Calculations on rhombohedral ordered GaP0.5As0.5 (R3m) (lattice fixed to that of In2PAs) with GFN1-xTB (tight binding) (remark: without LO-TO splitting) yield a highest phonon wavenumber at q = 0 (without LO–TO splitting) of 235 cm-1.